Calculated properties

| Compound | Case | Theory | Result |
|---|---|---|---|
| gaseous CdBr⁻ | singlet, anion of: cadmium monobromide | ωB97X-D3(BJ) | Hirshfeld charge of the cadmium atom -0.30 e; Hirshfeld charge of the bromine atom -0.70 e |
| gaseous CdMe2 | name: dimethylcadmium | ωB97X-D3(BJ) | Hirshfeld charge of the cadmium atom 0.51 e; stockholder (Hirshfeld) charge on each methyl ligand -0.25 e |
| gaseous CdBr⁺ | singlet, cation of: cadmium monobromide | ωB97X-D3(BJ) | Hirshfeld charge of the cadmium atom 1.02 e; Hirshfeld charge of the bromine atom -0.02 e |